Simulation summary

PtNi$_3$HfSi (space group P3m1, No. 156)
functional: vdW-DF2
remark: doubtful: it includes the strain energy of another functional's geometry
formation energy per atom: -0.25 eV/atom

ZrHfO4 (space group Pnc2)
functional: DFT (PBEsol)
remark: doubtful
formation energy per atom: -3.58 eV/atom

V$_3$In$_2$O$_8$ (space group P4bm, No. 100)
functional: PBE+U
formation energy per atom: -2.09 eV/atom

Sn$_2$SbS$_2$Cl$_3$ (space group Cmc2$_1$, No. 36)
functional: DFT (PBE)
remark: doubtful: it includes the strain energy of another functional's geometry
formation energy per atom: -0.65 eV/atom

InSbTe$_3$ (space group C2/m, No. 12)
functional: r²SCAN+rVV10
remark: doubtful: it includes the strain energy of another functional's geometry
formation energy per atom: -0.25 eV/atom

spinel NiCo$_2$S$_4$
functional: DFT-LDA
formation energy per atom: -0.74 eV/atom

In$_2$Sb$_2$SeTe$_5$, atomically thin sheet
functional: DFT (PBE)
remark: doubtful: it includes the strain energy of another functional's geometry
formation energy per atom: -0.19 eV/atom

Li$_2$CuBi (space group Fm-3m, No. 225)
functional: DFT (PBE)
formation energy per atom: -0.20 eV/atom

Hf$_2$TiN$_3$ (space group I4/mmm, No. 139)
functional: DFT (PBEsol)
formation energy per atom: -1.96 eV/atom

ZrTa3Si4 (space group Pmm2)
functional: DFT (PBE)
remark: doubtful: it includes the strain energy of another functional's geometry
formation energy per atom: -0.28 eV/atom

Ni3Ag3Sn2 (space group R3m)
functional: RPBE
remark: doubtful: it includes the strain energy of another functional's geometry
formation energy per atom: 0.11 eV/atom

Ti4S2Se3Te3 (space group P3m1)
functional: PBE+D3(BJ)
formation energy per atom: -1.03 eV/atom

BiInP2 (space group Cm)
functional: PET-OMat-S (machine-learned potential)
formation energy per atom: 0.18 eV/atom

Fe9PtNi2 (space group P4/mmm)
functional: DFT (PBEsol)
formation energy per atom: 0.02 eV/atom

HfZr$_4$CN$_4$ (space group R3m, No. 160)
functional: rSCAN
remark: doubtful: it includes the strain energy of another functional's geometry
formation energy per atom: -1.84 eV/atom

GeSb$_2$Se$_4$ (space group R3m, No. 160)
functional: rev-vdW-DF2
formation energy per atom: -0.25 eV/atom

Ba2Zr2Ni3O8 (space group I4/mmm)
functional: DFT (PBE)
remark: doubtful: it includes the strain energy of another functional's geometry
formation energy per atom: -1.82 eV/atom

A15 V$_3$Si
functional: DFT (PBE)
remark: doubtful: it includes the strain energy of another functional's geometry
formation energy per atom: -0.46 eV/atom
expt.: formation enthalpy -150.7 kJ/mol (cubic)

Li$_6$CSe (space group P-6m2, No. 187)
functional: DFT (PBE)
remark: doubtful: it includes the strain energy of another functional's geometry
formation energy per atom: -0.25 eV/atom

Pt$_4$GeSi$_3$ (space group Pm, No. 6)
functional: DFT (PBEsol)
formation energy per atom: -0.66 eV/atom

CaCl$_2$, atomically thin sheet
functional: DFT (PBE)
formation energy per atom: -2.43 eV/atom

Hf$_3$ZrNb$_2$N$_6$ (space group P-3m1, No. 164)
functional: WC
formation energy per atom: -1.93 eV/atom

Rb3As5O9 (space group P31m)
functional: DFT (PBE)
formation energy per atom: -1.45 eV/atom

Nb$_2$WO$_6$ (space group P4$_2$/mnm, No. 136)
functional: LAK
remark: doubtful: it includes the strain energy of another functional's geometry
formation energy per atom: -2.55 eV/atom

Pt$_3$Ir$_5$Si$_8$ (space group Cm, No. 8)
functional: r2SCAN meta-GGA
remark: doubtful: it includes the strain energy of another functional's geometry
formation energy per atom: -0.77 eV/atom

HgSiO3 (space group R32)
functional: SevenNet-l3i5 (machine-learned potential)
formation energy per atom: -1.37 eV/atom

PtNiSi (space group F-43m)
functional: DFT (PBE)
formation energy per atom: -0.60 eV/atom

Ga$_8$P$_2$As$_3$Sb$_3$ (space group P3m1, No. 156)
functional: MACE-MPA-0 (machine-learned potential)
formation energy per atom: -0.25 eV/atom

V$_2$MnCoP$_2$ (space group R3m, No. 160)
functional: MACE-MPA-0 (machine-learned potential)
formation energy per atom: -0.46 eV/atom

Cs2Li3MnO4 (space group Ibam)
functional: PBE+U
formation energy per atom: -1.91 eV/atom

RuNiSi (space group F-43m, No. 216)
functional: DFT (PBE)
formation energy per atom: 0.07 eV/atom

MgCd3O4 (space group P3m1)
functional: MACE-MPA-0 (machine-learned potential)
formation energy per atom: -1.51 eV/atom